## LaRu2Zn3 (P6/mmm)
DFT-r2SCAN results
formation energy from the elements: -0.19 eV/atom

## BaCaCu (P4/nmm)
vdW-DF-cx results
remark: doubtful: it includes the strain energy of another functional's geometry
formation energy from the elements: 0.01 eV/atom

## ScLu2TaO7 (Cmcm)
DFT-HSE06 results
formation energy from the elements: -3.42 eV/atom

## ordered In0.6Ga0.2Al0.2Sb (Cm)
PET-OMat-S+D3(BJ) (machine-learned potential) results
formation energy from the elements: -0.04 eV/atom